Computed values

TiTaMo4 (space group Cmmm), (100) surface plane, 6.7 Å thick film / r2SCAN / density of electronic states g(E) within roughly 0.2 eV on either side of the Fermi level 1.106 states/eV per atom
beta-Cr2N (space group P-31m), (10-10) surface plane, 16.3 Å thick film / optPBE-vdW / density of electronic states g(E) within roughly 0.2 eV on either side of the Fermi level 0.984 states/eV per atom
LaRu2SiAs (space group I4mm), (100) surface plane, 6.3 Å thick film / r2SCAN+SOC / density of electronic states g(E) within roughly 0.2 eV on either side of the Fermi level 0.743 states/eV per atom
Sc2Au4ZnGa (space group R-3m), (11-20) surface, 9.2 Å film / r2SCAN / density of electronic states g(E) within roughly 0.2 eV on either side of the Fermi level 0.598 states/eV per atom
ZrPt6Zn5 (space group Cmmm), (010) surface plane, 12.0 Å thick film / r2SCAN / density of electronic states g(E) within roughly 0.2 eV on either side of the Fermi level 0.475 states/eV per atom
ScGaAl (space group Pnma), (010) surface plane, 8.1 Å thick film / BEEF-vdW / density of electronic states g(E) within roughly 0.2 eV on either side of the Fermi level 0.671 states/eV per atom
Co2PtNi3 (space group Amm2), (010) surface plane, 7.7 Å thick film / r2SCAN / density of electronic states g(E) within roughly 0.2 eV on either side of the Fermi level 0.937 states/eV per atom / spin polarization around the Fermi energy -64.09 % / largest atomic spin magnetic moment 2.219 μB
Hf4GeC2P (space group P-6m2) / r2SCAN / density of electronic states g(E) within roughly 0.2 eV on either side of the Fermi level 0.291 states/eV per atom